Simulation summary

At the r2SCAN shifted to the HSE06 gap level, N3 Ta1 Zn2 (Cmc2_1, No. 36) shows a direct absorption edge (α = 1 μm⁻¹) of 3.73 eV, a theoretical absorption onset energy minus bandgap of 0.22 eV, a direct absorption edge (α = 10 μm⁻¹) of 4.45 eV, an absorption coefficient at 589 nm from direct transitions of 0.00 per μm and an ideal solar cell efficiency for a 0.5 μm thick absorber with direct absorption only of 0.6 %. At the r2SCAN shifted to the HSE06 gap level, F5 Li7 O1 (Cmcm, No. 63) shows a direct absorption edge (α = 1 μm⁻¹) of 7.46 eV, a theoretical absorption onset energy minus bandgap of 1.18 eV, a direct absorption edge (α = 10 μm⁻¹) of 7.90 eV, an absorption coefficient at 589 nm from direct transitions of 0.00 per μm and an ideal solar cell efficiency for a 0.5 μm thick absorber with direct absorption only of 0.0 %.